Simulation summary

Calculations on the recoil ejection of O from the surface of bare IrO2(110) (kick along the outward normal to the O atom, which has 2 O-Ir bonds to the surface and is outermost, 1.20 nm² cell at 0 K) with DFT (r2SCAN) yield a mean length of its O–Ir bonds with the surface prior to the kick of 1.97 Å, an initial Bader charge of the O recoil atom of -0.76 e and an average Bader charge on the bonded Ir neighbours prior to recoil of 1.80 e.